Calculated properties

crystal; system; method; remark; result
NBN on Ru(10-15); -; optB88-vdW//rev-vdW-DF2; the same calculation in rev-vdW-DF2 missed its lab check; formation energy taking NH3(g), BH3(g) and H2(g) as reference states -1.90 eV
HCOO adsorbed on Mo(110) already carrying 5.3 Cl adatoms per square nanometre; 1.12 nm² cell; optB88-vdW//rev-vdW-DF2; "the same calculation in rev-vdW-DF2 missed its lab check on clean surfaces; the layer rearranges into a higher form than its reference, and a lower one may exist"; "formation energy taking H2O(g), CH4(g) and H2(g) as reference states 0.08 eV; E_ads − E_ads(clean surface), positive if weaker 0.34 eV"
CH adsorbed on Rh(111) already carrying 4.0 I adatoms per square nanometre; 1.01 nm² cell; optB88-vdW//rev-vdW-DF2; the same calculation in rev-vdW-DF2 missed its lab check on clean surfaces; "E_form using CH4 gas and H2 gas as references 0.94 eV; E_ads − E_ads(clean surface), positive if weaker 0.29 eV"
missing oxygen atom in a low-density amorphous InGaZnO4 network of 5.53 g/cm³; mean over sites, Fermi level at the conduction band minimum, against ½O2; HISS; "a learned potential made the glass; not checked against measurements"; E^f (q = +2) 4.57 eV
NH2N on Ir(211); -; rev-vdW-DF2; this method missed its lab check; E_form using NH3 gas and H2 gas as references 0.46 eV